Simulation summary

1. tetragonal PdErAs2 (P4/nmm): PET-OMat-S (machine-learned potential) (remark: not the ground state) bulk modulus B_0 92 GPa
2. cubic AlCo4U (F-43m): MACE-MPA-0 (machine-learned potential) bulk modulus B_0 169 GPa
3. tetragonal In2CdSc (P4/mmm): MACE-MPA-0 (machine-learned potential) bulk modulus B_0 58 GPa
4. tetragonal tungsten oxytetrachloride (I4): vdW-DF3-opt1 bulk modulus B_0 18 GPa
5. hexagonal AuSrAs (P63/mmc): r2SCAN bulk modulus B_0 64 GPa
6. hexagonal AlWTiC (P-6m2): PET-MAD-S 1.6 (machine-learned potential) bulk modulus B_0 164 GPa
7. Mn2CrSiS6 (R3): SevenNet-0 (machine-learned potential) bulk modulus B_0 71 GPa
8. Cu2CdSnSeS3 (P1): SevenNet-l3i5 (machine-learned potential) bulk modulus B_0 60 GPa
9. tetragonal B4P3As (I-42m): PBEsol bulk modulus B_0 162 GPa
10. hexagonal GaV2Si (P63/mmc): HSE06 bulk modulus B_0 141 GPa
11. orthorhombic ordered Ba0.75Ca0.25O (Cmmm): rigid-ion Morse (force field) bulk modulus B_0 66 GPa
12. NbW3Se7Te (P3m1): GFN1-xTB (tight binding) bulk modulus B_0 58 GPa
13. hexagonal Ni3V4 (P6/mmm): PBEsol bulk modulus B_0 228 GPa
14. MnRhCoAl (P-42m): r2SCAN bulk modulus B_0 168 GPa
15. monoclinic ordered ScTa0.5Nb0.5O4 (P2): MACE-MPA-0+D3(BJ) (machine-learned potential) bulk modulus B_0 166 GPa
16. monoclinic In2NaBr3 (C2/c), ordered C2 structure with 56% unlike-atom pairs: SevenNet-l3i5 (machine-learned potential) bulk modulus B_0 12 GPa